DFT results

CoMnSeO6 (No. 15) was studied in r2SCAN+U, where its magnetic moment per atom equals 0.44 μ_B/atom.
Mg2Al (No. 189) was studied in r²SCAN, where its DOS at EF equals 0.37 per eV per atom.
HgS2O7 (No. 14) was studied in r²SCAN, where its elastic shear modulus equals 9.2 GPa, its Young modulus equals 24.1 GPa, its Poisson ratio (ν) equals 0.31, its density equals 4.44 g/cm^3, its B equals 21.2 GPa and its elastic anisotropy (universal index) equals 1.0.
Within HSE06, InSbTe3 (No. 62) is found to have a calculated energy band gap of 0.90 eV.